Simulation summary

formula & space group & case & functional & computed band gap [eV] \\
\hline
CaMgSe2 & Cmcm & on the lattice of CaMgS2 & DD-RSH-CAM & 3.70 \\
SnIn4Sb & P4/mmm & - & HISS+SOC & 0.00 \\
Zn4Cu2Au4ZrHf & C2/m & - & HSE06 & 0.00 \\
MgZnCd2Te2Se2 & Cm & - & LAK & 1.58 \\
Mg2CaNP & P4/mmm & - & MS2 & 0.52 \\
GaHg3Sr & I4mm & - & HSE12 & 0.00 \\
ScLiCs2Cl6 & Fm-3m & under 1 GPa & HSE06 & 5.43 \\
Bi3GaSeTe5 & Pm & - & r²SCAN+rVV10 & 0.26 \\